Calculated properties

Within DFT-r2SCAN, InGa2BAs4 (R3m) is found to have a density of states within about 0.2 eV of the Fermi level of 0.030 states/eV per atom.

Within PET-OMat-S (machine-learned potential), La at the Ti position in anatase (TiO2) (1 of 10 replaced) is found to have a substitution energy of 1.99 eV.

Ga at the B position in Sc2Rh5CuB2 (P4/mbm) (1 of 8 replaced) was studied in HSEsol, where its density of states within about 0.4 eV of the Fermi level equals 0.347 states/eV per atom.

The (010) surface of ScBiS2 (C2/c) (3.6 Å film) was studied in PET-OMat-S (machine-learned potential), where its surface energy equals 0.44 J/m².

Pb at the Ti position in Ti2AlN MAX phase (1 of 16 replaced) was studied in DFT-PBEsol, where its substitution energy equals 5.07 eV.

Within MACE-MPA-0 (machine-learned potential), NiCuTe (F-43m) is found to have a volume of 16.7 Å³ per atom.

Within MACE-MPA-0 (machine-learned potential), MgNi2In4 (R-3m) is found to have a shear modulus (Hill average) of 25.28 GPa, a Young's modulus (Hill average) of 65.57 GPa, an elastic constant C11 of 91.43 GPa, an elastic constant C12 of 37.16 GPa, an elastic constant C13 of 35.18 GPa and an elastic constant C33 of 86.80 GPa.

HfFePtAl(110) (F-43m) (d_slab = 8.7 Å) was studied in DFT-HSE06 (remark: doubtful: it includes the strain energy of another functional's geometry), where its surface energy equals 1.31 J/m².

Within DFT-PBEsol, Cd at the Ag position (site 2 of 2) in Ag2CuPTe4 (I-4) (1 of 8 replaced) is found to have a substitution energy of -0.32 eV.

Within DFT-PBEsol, TaSn2(0001) (P6222) (d_slab = 9.8 Å) is found to have a work function of 4.30 eV.

CaMg2Cu2 (C2/m) was studied in SevenNet-l3i5 (machine-learned potential), where its lowest optical phonon at the zone centre (negative if imaginary) equals 99.52 cm⁻¹.

Within optB86b-vdW, Ir at the Rh position in a sheet of RhSbS3 (1 of 8 replaced) is found to have an ionization energy of 5.19 eV.